With GGA-PBEsol, we obtain for S-site Bi (site 1 of 4) in CdSSeZn [Pm, No. 6] (12.5% Bi substitution) (remark: doubtful: the moment doesn't fit the electron count, so bands are partly filled on this k-mesh) a net spin magnetic moment per cell of 0.556 μB and a largest atomic spin magnetic moment of 0.123 μB. With PBEsol+U, we obtain for La-site Ca in FeLa2LiO6 [R-3, No. 148] (1 of 8 replaced) (remark: not the ground state) a net spin magnetic moment per cell of 12.97 μB and a largest atomic spin magnetic moment of 2.709 μB. Calculations on Bi-site Sn in AsBiK4Na2 [P-6m2, No. 187] (1 of 4 replaced) with r2SCAN+D3(BJ) (remark: doubtful: the moment doesn't fit the electron count, so bands are partly filled on this k-mesh) yield a net spin magnetic moment per cell of 1.141 μB and a largest atomic spin magnetic moment of 0.429 μB. Calculations on O-site Cl (1-fold site) in O2Se [P2_12_12_1, No. 19] (1 of 16 replaced) with PBEsol+D3(BJ) yield a net spin magnetic moment per cell of 1 μB and a largest atomic spin magnetic moment of 0.515 μB. With SOGGA, we obtain for In-site Pd in CuAu-type CuInS2 (1 of 8 replaced) (remark: doubtful: the moment doesn't fit the electron count, so bands are partly filled on this k-mesh) a net spin magnetic moment per cell of 1.164 μB and a largest atomic spin magnetic moment of 0.358 μB. With optPBE-vdW, we obtain for Cr substituting for Cu in a sheet of CuGeO3 (1 in 6) a net spin magnetic moment per cell of 7 μB. Calculations on Bi-site Sb in double perovskite Bi2MnNiO6 [P2_1/c, No. 14] (1 of 8 replaced) with BEEF-vdW yield a net spin magnetic moment per cell of 20 μB and a largest atomic spin magnetic moment of 2.815 μB. With GGA-PBEsol, we obtain for a neutral P vacancy in Al5NP4 [I-4] (30-atom cell) a net spin magnetic moment per cell of 0.997 μB and a largest atomic spin magnetic moment of 0.053 μB. With rVV10, we obtain for Hf-site Sc (site 2 of 4) in Hf4S5Se3 [P3m1, No. 156] (1 of 12 replaced) (remark: doubtful) a net spin magnetic moment per cell of 0.113 μB and a largest atomic spin magnetic moment of 0.019 μB. Calculations on N substituting for O in Rb2In2As2O [C2/m] (1 in 4) with optPBE-vdW yield a net spin magnetic moment per cell of 0.986 μB and a largest atomic spin magnetic moment of 0.333 μB. Calculations on S-site P (5-fold site) in ClMnS2Sb [Pnma, No. 62] (1 of 16 replaced) with r²SCAN (remark: not the ground state) yield a net spin magnetic moment per cell of 39 μB and a largest atomic spin magnetic moment of 4.480 μB. Calculations on Te-site Sb in Li2O6PdTe [R3, No. 146] (1 of 4 replaced) with r²SCAN yield a net spin magnetic moment per cell of 1 μB and a largest atomic spin magnetic moment of 0.112 μB.